DFT results

gas-phase reaction in which HI adds oxidatively to the acetylacetonato complex Ir(acac)(CO) to produce IrH(acac)I(CO), acac: acetylacetonate / ωB97X-D3(BJ) / Hirshfeld charge q_Ir in reactant 1 0.11 e / d(I–H) of the reacting bond in the second reactant 1.61 Å / Mayer bond order of the reacting I-H bond in the second reactant 0.99 / Hirshfeld charge of the iodine atom in the second reactant -0.06 e
the gas-phase oxidative addition Ir(MeCp) + CH4 → IrH(MeCp)(CH3) / ωB97X-D3(BJ) / Hirshfeld charge q_Ir in reactant 1 0.03 e / d(C–H) of the reacting bond in the second reactant 1.10 Å / Mayer bond order of the reacting C-H bond in the second reactant 1.00 / Hirshfeld charge of the carbon atom in the second reactant -0.17 e
the gas-phase oxidative addition IrCp + SiH4 → IrH(SiH3)Cp / ωB97X-D3(BJ) / Hirshfeld charge q_Ir in reactant 1 0.05 e / d(Si–H) of the reacting bond in the second reactant 1.48 Å / Mayer bond order of the reacting Si-H bond in the second reactant 0.96 / Hirshfeld charge of the silicon atom in the second reactant 0.29 e
gas-phase oxidative addition IrCp(CO) + Si2H6 → Ir(SiH3)2Cp(CO) / ωB97X-D3(BJ) / Hirshfeld charge q_Ir in reactant 1 0.03 e / d(Si–Si) of the reacting bond in the second reactant 2.33 Å / Mayer bond order of the reactive silicon–silicon bond in reactant 2 0.95 / net atomic charge of the reacting Si in reactant 2 by Hirshfeld partitioning 0.2 e